Calculations on As1 Lu2 O8 Ta1 (space group I-4, #82) (gap: HSE06, wavelength: 589, thickness: 500) with r2SCAN with independent particles and HSE06's gap, where absorption reaches 1 per μm (remark: by direct transitions alone, 0.14 eV above the indirect gap) yield an E(α = 1 μm⁻¹) of 6.22 eV.
Calculations on Sc4Rh7Si6 (space group Im-3m) with GGA-PBE yield a density of 6.83 g/cm3, an energy relative to competing phases of -24 meV atom⁻¹, an atomization energy per atom of 5.99 eV/atom and a density of states at the Fermi level of 0.51 per eV per atom.